crystal & space group & case & method & remark & result \\
\hline
fluorinated β-Ga2O3(010), with 11.6 F per nm² & - & reaction Ga(CF3COO)* + F* + CF3COOH(g) → Ga(CF3COO)2* + HF(g) at a top Ga atom (originally bonded to 3 F and 2 O), 1.37 nm² cell & rev-vdW-DF2//r2SCAN+rVV10 & not checked against measurements; the surface is metastable, as it has a lower form & ΔE$_{uptake}$ of the ligand -0.25 eV \\
the reaction Ti(CH3)2Cp2* + H* → Ti(CH3)Cp2* + CH4* on Si/Ti-terminated Ti5Si3(0001) & - & - & harmonic transition-state theory on optB88-vdW//rev-vdW-DF2 & the same calculation in rev-vdW-DF2 missed its lab check on barriers; the program warned about an electronic state; an adsorbate's ring lies on the surface, and has nearly left its metal & lg(k$_{rev}$/s⁻¹) at 300 °C, site-normalised, unit coverages -16.9 \\
ScAl & Pm-3m & vacancy-mediated migration of antimony, Sc-site species + V_Sc pair, chemical-potential range cut off by elemental precipitation or spontaneous vacancies, stability against other compounds not imposed & optB86b-vdW on r2SCAN geometries & the same calculation in r2SCAN missed its lab check; the whole cell distorts, so it may depend on the cell's size; may not be converged with the cell's size; an upper bound; diffusion in real samples may be far faster & activation energy of diffusion with equilibrium vacancies, Sc-rich 1.69 eV; activation energy of diffusion with equilibrium vacancies, Al-rich 0.74 eV \\
gaseous As(SH)3 & - & name: tris(sulfanyl)arsine & binary-encounter-Bethe (BEB) theory on G0W0 levels//ωB97X-D3(BJ) & not checked against measurements & Maxwell-averaged electron ionisation rate coefficient ⟨σv⟩ at T$_e$ = 2 eV 7.7e-16 m³/s; Maxwell-averaged electron ionisation rate coefficient ⟨σv⟩ at T$_e$ = 3 eV 5.6e-15 m³/s; Maxwell-averaged electron ionisation rate coefficient ⟨σv⟩ at T$_e$ = 5 eV 3.2e-14 m³/s; Maxwell-averaged electron ionisation rate coefficient ⟨σv⟩ at T$_e$ = 10 eV 1.4e-13 m³/s \\
Re adatom on suspended single-layer 1H-MoS$_2$ with a single Nb_Mo substitution & - & - & r2SCAN+rVV10 & not checked against measurements; a trap on the path costs more to leave; assumes that the spin changes freely & out-of-plane migration barrier through the layer from the landing site 1.89 eV \\
AlMe2(OiPr) adsorbed on Si(111), with one Cl on each top Si atom & - & coverage 0.87 per nm², intact & HSE06-D3//r2SCAN+rVV10 & not checked against measurements; counts from the monomer, though the vapour can be largely dimers; at best metastable, as a reacted form is lower in r2SCAN+rVV10 & electronic adsorption energy ΔE$_{ads}$, exothermic negative -0.53 eV \\
C on N's site with added H near the interface of Al2O3 on GaN(0001) & - & distance from interface 2 6.1 Å, within GaN, (000-1) N-face in contact with Al$_2$O$_3$ & hybrid DFT (HSE06) & one site in one model; one charge is only metastable; the passivant doesn't stay bonded at the defect; this method missed its lab check & +1/0 trap level above the GaN valence band edge -0.34 eV \\
a bilayer of MoSSe (S-Mo-Se from the bottom) on MoSSe (Se-Mo-S from the bottom) in AbA BcB stacking & - & under a vertical pressure of 2 GPa, sites lettered from the bottom, anions in capitals & optB86b-vdW & not checked against measurements & valence band maximum with respect to the top-surface vacuum level -4.687 eV; CBM vs. vacuum (top surface) -3.927 eV \\
decomposition of SiH$_3$Cl* to SiH$_3$* + Cl* over Ni/Si-terminated NiSi(111) in the presence of coadsorbed CO (8.6 nm⁻²) & - & in-plane cell area 1.16 nm² & harmonic transition-state theory on rev-vdW-DF2 & this method missed its lab check on clean surfaces' barriers; the surface itself rearranges; the layer rearranges into a higher form than its reference, and a lower one may exist; the barrier may be too high, as the path starts above the reactants' lowest state & lg(k$_{rev}$/s⁻¹) at 300 °C, site-normalised, unit coverages -8.6 \\
β-Si$_3$N$_4$(0001) with 6.0 NH$_2$/nm² and 6.0 NH/nm² & - & band of the symmetric Si-N stretch of NH bonded to two Si (mixed with the symmetric Si-O stretch of O bonded to C and Si; one mode per cell) at the reacting site after the step N-H* + SiPh(OMe)3 → N-SiPh(OMe)2* + MeOH, in-plane cell area of 1.5 nm² & r2SCAN+rVV10 & not checked against measurements; the product may have lower forms & out-of-plane IR intensity per cell 0.0 km/mol \\
NH2NH adsorbed on Ru(10-15) precovered with 1.8 (Cp) per nm² & - & 1.69 nm² cell & optB88-vdW//rev-vdW-DF2 & the same calculation in rev-vdW-DF2 missed its lab check on clean surfaces; the clean surface was searched harder than the layer; the clean surface's cell may differ in width & change in E$_{ads}$ with respect to the pristine surface (positive = less strongly bound) 0.26 eV \\
amorphous Ga-Zn mixed oxide with a molar Ga-to-Zn ratio of 1:5 & - & O atom (bonded to 4 Zn; 3.61 Å from the defect) at an O vacancy holding two H (charge 0; as two H on metals; the missing O was bonded to 1 Ga and 3 Zn; nearest metals Ga at 1.6 Å, Zn at 2.1 Å, Zn at 2.2 Å, Zn at 3.0 Å and Zn at 3.5 Å) & LAK on r2SCAN geometries & such values missed their lab check; a learned potential made the glass; includes a lasting rearrangement of the glass; the sign means little, as η is near 1 & oxygen-17 quadrupolar coupling C_Q -1.36 MHz \\
amorphous In-Zn mixed oxide with a molar In-to-Zn ratio of 1:5 & - & O atom (bonded to 4 Zn; 3.48 Å from the defect) at interstitial H (charge +1; as a hydroxyl; nearest metals Zn at 2.3 Å, Zn at 2.4 Å, Zn at 2.6 Å, Zn at 2.7 Å and Zn at 2.8 Å) & DFT (r2SCAN) & not checked against measurements; a learned potential made the glass; includes a lasting rearrangement of the glass; without the cell's charged background, about 0.2 eV higher per unit of positive charge; with the core hole its sign may differ & initial-state ΔBE(O 1s) vs. the O mean in the defect-free film 0.04 eV; defect-induced initial-state shift in the O 1s binding energy of the same atom 0.17 eV \\
the gas-phase protolysis WCl3F2 + HF → WCl2F3 + HCl & - & - & PW6B95-D3(BJ)//ωB97X-D3(BJ) & the same calculation in ωB97M-V missed its lab check on transition metals' reaction enthalpies; strong spin-orbit coupling is left out & ΔH$_r$(T = 298 K) -3.0 kJ mol⁻¹ \\
thermal ALD of MoSi2 on Mo/Si-terminated tetragonal MoSi2(110) from MoH2Cp2, then SiH3N(CH3)2 & - & doses: 10 Pa for 2 s then 100 Pa for 10 s, with 5 s purges & a mean-field microkinetic model on optB88-vdW//rev-vdW-DF2 (worse than guessing on published processes) & this model missed its lab check; the precursor already loosens a ligand as it lands; the model has no sink for the precursor's carbon, so any that stays limits growth; no growth of MoSi2, with solid C favoured; that may be false, as this functional puts deposition too far uphill & net Mo gain per ALD cycle at a substrate temperature of 100 °C 0.00 atoms/nm²; net Si gain per ALD cycle at a substrate temperature of 100 °C 0.00 atoms/nm²; net Mo gain per ALD cycle at a substrate temperature of 200 °C 0.00 atoms/nm²; net Si gain per ALD cycle at a substrate temperature of 200 °C 0.00 atoms/nm²; net Mo gain per ALD cycle at a substrate temperature of 300 °C 0.00 atoms/nm²; net Si gain per ALD cycle at a substrate temperature of 300 °C 0.00 atoms/nm² \\
MgO & Fm-3m & B on Mg's site next to F on O's site, charge -1, spin 1/2, about Cs symmetry, nucleus: O with 5 Mg at 1.95 to 2.06 Å, 2.56 Å from the atom with the most spin, mean of 2 alike & DD-PBE0 on HSE06 geometries & - & isotropic ¹⁷O hyperfine constant A$_{iso}$ -19.6 MHz; axial component of the ¹⁷O hyperfine tensor, (A∥ − A$_{iso}$)/2 -3.26 MHz; ¹⁷O quadrupole coupling constant 1.49 MHz; N↑ − N↓ in the atom's Voronoi cell 0.025 electrons \\